LDA gives CrWN$_{2}$ (chromium tungsten nitride) in Cm, no. 8 (-2.25% biaxial strain in the (001) plane, other dimensions held) a total magnetic moment per atom of 0.00 μB per atom.
AM05 predicts that VNbO$_{4}$ (vanadium niobium oxide) in P2$_{1}$/m, no. 11 (+6.75% shear strain between [001] and [100]) has a total magnetic moment per atom of 0.33 μB per atom.